Calculated properties

crystal  symmetry  case  theory  N(E) within ~0.4 eV of EF [states/eV per atom]
rutile-type ruthenium dioxide  -  ruthenium-site zirconium (Zr_Ru), 25% Zr substitution  hybrid DFT (HSE06)  0.245
CaRuZn  C2/m  -  hybrid DFT (HSE06)  0.442